NaCu2NbS4 (#40) by DFT (r2SCAN) → Na-site Vzz 0.179 ×10²¹ V/m², η of the EFG at Na 0.72, absolute value of the nuclear quadrupole coupling constant of sodium 0.450 MHz, frequency of the uppermost Na NQR line 0.244 MHz, Nb-site Vzz -4.03 ×10²¹ V/m², η of the EFG at Nb 0.18
TlAlP2O7 (#14) by DFT (r2SCAN) → Tl-site Vzz -7.70 ×10²¹ V/m², η of the EFG at Tl 0.83, Al-site Vzz 0.32 ×10²¹ V/m², η of the EFG at Al 0.82, absolute value of the nuclear quadrupole coupling constant of aluminum 1.13 MHz, frequency of the uppermost Al NQR line 0.308 MHz